Task: estimate the DFT-PBEsol result for HfNb2MoN4 (space group P2/m) ((001) in-plane biaxial strain of +3%).
Answer: a 5.188 Å, b lattice parameter 3.013 Å, length of lattice vector c 5.695 Å, theoretical density 9.630 g cm⁻³, mean NN distance 2.234 Å and d_min(Nb–first shell) 2.234 Å

Q: What does DFT-PBE give for Ho2Hf3CrSb3 (space group P63/mcm)?
A: The a is 8.807 Å and the length of lattice vector c is 5.952 Å.

Q: What does DFT-PBEsol give for Cd4SSe2Te (space group Pm) ((010) in-plane biaxial strain of +2.25%)?
A: The a is 7.214 Å, the b lattice parameter is 4.230 Å, the length of lattice vector c is 7.662 Å, the theoretical density is 5.449 g cm⁻³, the mean NN distance is 2.621 Å and the d_min(Te–first shell) is 2.784 Å.

Q: What does DFT-PBE give for Pb2ZrTiO6 (lead zirconate titanate 50/50) (space group Pmm2) ((010) in-plane biaxial strain of -2.4%)?
A: The a is 3.932 Å, the b lattice parameter is 8.112 Å, the length of lattice vector c is 4.357 Å, the theoretical density is 7.761 g cm⁻³, the mean NN distance is 2.044 Å and the d_min(Ti–first shell) is 1.761 Å.

Task: estimate the DFT-PBEsol result for 2H-copper indium oxide (space group P63/mmc).
Answer: a 3.298 Å, length of lattice vector c 11.51 Å, theoretical density 6.444 g cm⁻³ and mean NN distance 1.911 Å

Task: estimate the DFT-PBEsol result for LaNiZn2 (space group Cmmm) (+2.4% uniaxial strain parallel to [010]).
Answer: a 4.095 Å, b lattice parameter 18.63 Å, length of lattice vector c 3.946 Å, theoretical density 7.246 g cm⁻³, mean NN distance 2.616 Å and d_min(La–first shell) 3.068 Å

Task: estimate the PBE+D3(BJ) result for SnPtSe4 (space group P2/m) (at 6 GPa).
Answer: a 4.938 Å, b lattice parameter 3.783 Å, length of lattice vector c 6.530 Å, theoretical density 8.571 g cm⁻³, mean NN distance 2.543 Å and average distance from the Sn site to its 6 nearest neighbors 2.684 Å

Q: What does DFT-PBEsol give for Cr2Tl (space group I4/mmm)?
A: The a is 3.033 Å, the length of lattice vector c is 9.548 Å, the theoretical density is 11.66 g cm⁻³ and the mean NN distance is 2.537 Å.